Simulation summary

fluorite TbO2 [Fm-3m], 4f electrons in the valence | HSE06 | a-axis lattice constant 5.217 angstrom [experiment: a = 5.22 Å (fluorite type)]
Rb5Li6B11O22 [C2] | HSE06 | a-axis lattice constant 11.718 angstrom | length of lattice vector b 7.105 angstrom | cell parameter along the c axis 13.902 angstrom